DFT results

formula	symmetry	functional	result
Cs6MoP4	P63mc	r2SCAN+rVV10	mean Bader charge on cesium atoms 0.71 e; mean Bader charge on molybdenum atoms 1.01 e; mean Bader charge on phosphorus atoms -1.31 e
Y4V2Zn3C3	C2/c	r²SCAN	mean Bader charge on yttrium atoms 1.64 e; mean Bader charge on vanadium atoms 1.20 e; mean Bader charge on zinc atoms -0.99 e; mean Bader charge on carbon atoms -1.99 e
Mn-Pd-Zn compound MnPd₈Zn₂	Immm	r²SCAN	mean Bader charge on manganese atoms 0.96 e; mean Bader charge on palladium atoms -0.25 e; mean Bader charge on zinc atoms 0.52 e
Sr-Mg-In compound SrMgIn₁₁	C2/m	r²SCAN	mean Bader charge on strontium atoms 1.41 e; mean Bader charge on magnesium atoms 1.46 e; mean Bader charge on indium atoms -0.26 e
Ca3MoO6	C2/m	r²SCAN	mean Bader charge on calcium atoms 1.60 e; mean Bader charge on molybdenum atoms 2.90 e; mean Bader charge on oxygen atoms -1.28 e
PaTa3O10	Fddd	r²SCAN	mean Bader charge on protactinium atoms 3.01 e; mean Bader charge on tantalum atoms 3.09 e; mean Bader charge on oxygen atoms -1.23 e
Sc-Mg-Ir compound ScMgIr₂	P4/mmm	r²SCAN	mean Bader charge on scandium atoms 1.62 e; mean Bader charge on magnesium atoms 1.62 e; mean Bader charge on iridium atoms -1.62 e
Fe-Rh compound Fe₅Rh	Cmmm	r²SCAN	mean Bader charge on iron atoms 0.17 e; mean Bader charge on rhodium atoms -0.87 e
NiTeSe	Cm	r2SCAN+rVV10	mean Bader charge on nickel atoms 0.27 e; mean Bader charge on tellurium atoms 0.03 e; mean Bader charge on selenium atoms -0.30 e
La2Ni3PdSn4	P-4m2	r²SCAN	mean Bader charge on lanthanum atoms 1.54 e; mean Bader charge on nickel atoms -0.60 e; mean Bader charge on palladium atoms -0.86 e; mean Bader charge on tin atoms -0.11 e
MnCoRhAl	F-43m	r²SCAN	mean Bader charge on manganese atoms 0.70 e; mean Bader charge on cobalt atoms -0.62 e; mean Bader charge on rhodium atoms -1.92 e; mean Bader charge on aluminum atoms 1.84 e
PdTeSe₄	C2/m	r2SCAN+rVV10	mean Bader charge on palladium atoms 0.20 e; mean Bader charge on tellurium atoms 0.45 e; mean Bader charge on selenium atoms -0.16 e
Ru5Pt	Amm2	r²SCAN	mean Bader charge on ruthenium atoms 0.09 e; mean Bader charge on platinum atoms -0.46 e
Cu₂CoO₄ (copper cobalt oxide)	Fd-3m	r2SCAN+U	mean Bader charge on copper atoms 1.41 e; mean Bader charge on cobalt atoms 1.42 e; mean Bader charge on oxygen atoms -1.06 e
Ga₂CdBr₂Cl₂	C2/m	r2SCAN+rVV10	mean Bader charge on cadmium atoms 1.12 e; mean Bader charge on gallium atoms 0.72 e; mean Bader charge on bromine atoms -0.60 e; mean Bader charge on chlorine atoms -0.68 e
La₄FeGa₃O₁₂ (lanthanum iron gallium oxide)	P-1	r2SCAN+U	mean Bader charge on lanthanum atoms 2.15 e; mean Bader charge on iron atoms 1.91 e; mean Bader charge on gallium atoms 2.00 e; mean Bader charge on oxygen atoms -1.38 e
Rb₅OBr	C2/c	r2SCAN+rVV10	mean Bader charge on rubidium atoms 0.54 e; mean Bader charge on oxygen atoms -1.52 e; mean Bader charge on bromine atoms -0.93 e
Ca-Sc-Cu-Ga compound CaScCu₂Ga₂	P-3m1	r²SCAN	mean Bader charge on calcium atoms 1.42 e; mean Bader charge on scandium atoms 1.52 e; mean Bader charge on copper atoms -0.79 e; mean Bader charge on gallium atoms -0.68 e
C₄H₅O₄NS	P-1	r2SCAN+rVV10	mean Bader charge on carbon atoms 0.48 e; mean Bader charge on hydrogen atoms 0.19 e; mean Bader charge on oxygen atoms -1.29 e; mean Bader charge on nitrogen atoms -1.51 e; mean Bader charge on sulfur atoms 3.84 e
CuCeTeS	P2₁/c	r²SCAN	mean Bader charge on cerium atoms 1.78 e; mean Bader charge on copper atoms 0.25 e; mean Bader charge on tellurium atoms -0.83 e; mean Bader charge on sulfur atoms -1.21 e
Sr₂Ni₃RhGe₄ (strontium nickel rhodium germanide)	P-4m2	r²SCAN	mean Bader charge on strontium atoms 1.36 e; mean Bader charge on nickel atoms -0.37 e; mean Bader charge on rhodium atoms -0.68 e; mean Bader charge on germanium atoms -0.23 e
Cu₂YAs₂O₄Te₂	C2/m	r²SCAN	mean Bader charge on yttrium atoms 2.33 e; mean Bader charge on copper atoms 0.23 e; mean Bader charge on arsenic atoms 1.53 e; mean Bader charge on oxygen atoms -1.29 e; mean Bader charge on tellurium atoms -0.33 e
Ra₂AcBiO₆ (radium actinium bismuth oxide)	R-3	r²SCAN	mean Bader charge on radium atoms 1.62 e; mean Bader charge on bismuth atoms 2.56 e; mean Bader charge on actinium atoms 2.23 e; mean Bader charge on oxygen atoms -1.34 e
LiBi₂PtO₆ (lithium bismuth platinum oxide)	P2₁/c	r²SCAN	mean Bader charge on lithium atoms 0.91 e; mean Bader charge on bismuth atoms 2.01 e; mean Bader charge on platinum atoms 1.67 e; mean Bader charge on oxygen atoms -1.10 e